DFT results

sinoite (disilicon dinitride oxide), nearest-neighbor B(Si)–N(O) pair, charge 0, spin 1, about C1 symmetry, nucleus: Si with 4 N at 1.70 to 1.80 Å, 1.8 Å from the atom with the most spin | PBEsol on HSE06 geometries | net unpaired spin inside the atomic Voronoi polyhedron: 0.011 electrons
Ni(tmeda)Cl2* + AlI2* → Ni(tmeda)Cl* + AlClI2* on the Al-terminated NiAl(100) surface, tmeda: tetramethylethylenediamine | rev-vdW-DF2 (remark: this method puts whole depositions too far uphill; an adsorbate has partly split) | ΔE of reaction with adsorbates at infinite separation: -0.20 eV
GaN(10-10) (clean surface), C atom (in CH3; bonded to 3 H, and to Ga of the surface) of reacted AlMe2Cl (split into CH3AlCl (on Ga and N) and CH3 (on Ga)), adsorbed at an areal density of 1.01/nm² | HSE06 ΔSCF on r²SCAN+rVV10 geometries (remark: not checked against measurements; other products may be lower) | ΔEB(C 1s) relative to gaseous Me2AlCl (reference C bound to 3 H and Al): -1.92 eV
a-SiO2 terminated by OH at an areal density of 4.1 nm⁻², band of the wag of CH2 bonded to two C (mixed with the C-C stretch of CH bonded to two C and Ru; bend of CH bonded to two C and Ru; one mode per cell) at the reacting site before the step O-H* + O-Ru(EtCp)* → (O)2Ru* + EtCpH (earlier: Ru(EtCp)(dmpd) binds at O-H and loses dmpd as Hdmpd; dmpd = 2,4-dimethylpentadienyl), cell area 1.5 nm² | r²SCAN+rVV10 (remark: such values missed their lab check in r2SCAN+rVV10; one small patch, and a learned potential made the glass) | harmonic normal-mode frequency: 1334 1/cm